Simulation summary

bare (111)-oriented rhodium surface, O atom (bonded to C; O-C 1.14 Å; one of 2 alike) of intact adsorbed dicobalt hexacarbonyl tert-butylacetylene, surface coverage 1.01 nm⁻²
functional: RPBE ΔSCF on r2SCAN+rVV10 geometries
remark: not checked against measurements; at best metastable, as a reacted form is lower
core-level O 1s binding-energy shift (relative to O bonded to C in gaseous CCTBA, after adding the adsorbate-free surface's work function): -1.78 eV

SnYZn (#194), r2SCAN-optimized geometry
functional: r2SCAN with spin–orbit coupling
average Fermi velocity: 5.43 ×10⁵ m/s

Ag2Si2Sr (#139), r2SCAN-optimized geometry
functional: HSE
average Fermi velocity: 9.95 ×10⁵ m/s

3C-SiC (F-43m), vacancy of C, 3C polytype, charge +1, spin 1/2, about Cs symmetry, nucleus: C with 4 Si at 1.86 to 1.90 Å, 3.57 Å from the atom with the most spin, mean of 4 alike
functional: DD-PBE0 on HSE06 geometries
carbon-13 contact hyperfine coupling: 15.4 MHz
dipolar ¹³C hyperfine coupling constant T (A∥ = a_iso + 2T): 2.90 MHz
spin density integrated over the atom's Voronoi cell: 0.029 electrons

gas-phase dissociative electron attachment e⁻ + MgH(NHMe) → MgH + NHMe⁻
functional: PBE0-D3(BJ)//ωB97X-D3(BJ)
remark: not checked against measurements
thermochemical reaction threshold ΔE(0 K): 2.70 eV

the reaction cyclo[C(CH2CH3)(SiI3)CHCHCHCH]* → (EtCp)* + SiI3* on Si-terminated NiSi2(111)
functional: harmonic transition-state theory on r2SCAN+rVV10//rev-vdW-DF2
remark: the same calculation in rev-vdW-DF2 missed its lab check on barriers
log10 of the forward rate constant in s⁻¹ at 200 °C: 3.0
log10 of the forward rate constant in s⁻¹ at 300 °C: 4.9
log10 of the forward rate constant in s⁻¹ at 400 °C: 6.3
log10(k_rev/s⁻¹) at 300 °C, per site at unit coverages: -7.2
log10 of the reaction probability per gas-surface collision at 300 °C: -4.8

copper (Cu) (#225), O diffusing interstitially, exposed to H2O and H2 at 1 bar each, extrapolated from infinite dilution, ignoring compound formation
functional: PBEsol + harmonic transition-state theory on rescaled r2SCAN geometries and vibrations
remark: the same calculation in r2SCAN missed its lab check on diffusivities
common logarithm of the permeability coefficient in atoms per metre per second at 100 °C: -24.0
common logarithm of the permeability coefficient in atoms per metre per second at 400 °C: -4.1
common logarithm of the permeability coefficient in atoms per metre per second at 800 °C: 5.2

the gas-phase reaction SiMe3(CH2SiMe3) → SiMe3 + CH2SiMe3
functional: ωB97M(2)//PBE0-D3(BJ)
enthalpy of bond dissociation at 298 K: 391.6 kJ/mol

oxygen interstitial in an amorphous Al2O3 capacitor stack with Ru(0001) electrodes, 3.5 Å into the electrode, measured from interface 1, 10.5×10¹³/cm²
functional: GGA-PBEsol
remark: one site in one model
Bader charge of the O atom: -0.94 e

low-density a-InGaZnO4 model with ρ = 4.75 g·cm⁻³, O atom (bonded to 2 In and 1 Ga; 3.49 Å from the defect) at an O vacancy holding one H (charge -1; as H on metal; the missing O was bonded to 3 In; nearest metals In at 1.6 Å, In at 1.9 Å, In at 2.1 Å, Zn at 3.0 Å and Zn at 3.3 Å)
functional: LAK on r2SCAN geometries
remark: such values missed their lab check; a learned potential made the glass; it may ionize in a larger cell; metals trap two of the electrons, and in HSE06 such forms are almost never as stable as charge +1
¹⁷O C_Q: 2.96 MHz

perovskite SrTiO3 with 1 La for Sr and 1 Al for Ti in 4 formula units, lowest arrangement found, (111) film at -2% biaxial strain, space group P1, pseudocubic axes a ≤ b ≤ c, single domain at 0 K and fixed strain
functional: GGA-PBEsol
remark: the same calculation in r2SCAN+rVV10 missed its lab check; for one orientation of the dopants; the cell is polar, so this may be a frozen ferroelectric's response; omits the quantum motion that keeps real SrTiO3 non-polar
Tr(ε_static)/3: 76.6
out-of-plane static dielectric constant: 81.4
ε_s along a: 67.3
static ε_r along b: 113
static k value in the c direction: 49.5

Ti-substituted Hf0.5Zr0.5O2 with the tetragonal P42/nmc structure and an Ti cation fraction of 3.12%, zero pressure, one Zr16Hf15TiO64 SQS
functional: HSE06 on r2SCAN+rVV10 geometries
remark: the same calculation in r2SCAN+rVV10 missed its lab check
relative energy with respect to the ferroelectric Pca2_1 phase: 45.1 meV per formula unit

the gas-phase reaction Ga(C5Me5) → Ga + C5Me5
functional: a collision-limit estimate on PBE0-D3(BJ)
remark: not checked against measurements
log10(k∞,max/s⁻¹) at 200 °C: -16.9
log10(k∞,max/s⁻¹) at 300 °C: -10.8
log10(k∞,max/s⁻¹) at 400 °C: -6.5

amorphous SiO2 with 4.1 OH per nm², surface O atom (bonded to Si, and to Mg of the adsorbate; 2.0 Å below the adsorbate-free surface's top heavy atom) beside the adsorbed product of the step O-H* + O-Mg(C5H5)* → (O)2Mg* + CpH (earlier: MgCp2 binds at O-H and loses Cp as CpH), coverage 0.69 per nm²
functional: HSE06 ΔSCF on r2SCAN+rVV10 geometries
remark: its lab check passed, but had no case like this; one small patch, and a learned potential made the glass; the surface is metastable, as it has a lower form; the product may have lower forms
E_B(O 1s) (adsorbate-free surface E_vac = 0, calibrated to one experimental line): 535.88 eV
oxygen 1s core-electron binding energy shift (ΔCEBE) from the same level in the substrate: -2.29 eV

electron-induced loss of a singly charged fluorine cation from gas-phase IrF3 leaving neutral IrF2 and 2 free electrons
functional: PBE0-D3(BJ)//ωB97X-D3(BJ)
remark: not checked against measurements
thermochemical reaction threshold ΔE(0 K): 20.51 eV

amorphous indium gallium oxide with an atomic In:Ga ratio of 1:2, O atom (neighbours Ga at 1.97 Å (which has 5 O), In at 2.15 Å (5 O), Ga at 2.15 Å (6 O), In at 2.28 Å (6 O)), melt-quench model no. 1, without defects
functional: HSE06 ΔSCF on r2SCAN geometries
remark: not checked against measurements; a learned potential made the glass
O 1s core-level shift (CLS) from the mean O binding energy in the pristine film: -0.07 eV